First-principles data

r2SCAN+rVV10 predicts that Zr2Cr3Ni (space group Cmcm, no. 63) has a theoretical density of 6.98 g/cm^3, a decomposition energy ΔEd (compound minus competing phases) of 133 meV/atom, an energy of cohesion of 4.71 eV atom⁻¹ and a DOS(EF) of 0.73 per eV per atom.
r2SCAN+U gives La2Ni3O9 (space group R-3m) a theoretical density of 5.81 g/cm^3 and a decomposition energy ΔEd (compound minus competing phases) of 198 meV/atom.